Computed values

DFT (r2SCAN) run on ErMn2 (P63/mmc) finished: plasma energy = 1.04 eV, √⟨v_F²⟩ = 1.05 ×10⁵ m/s, λ × ρ0 = 51.2 ×10⁻¹⁶ Ω m², minimum plasma frequency = 0.98 eV, ħω_p (max) = 1.07 eV, figure of merit ρλ along the optimal transport axis = 49.5 ×10⁻¹⁶ Ω m²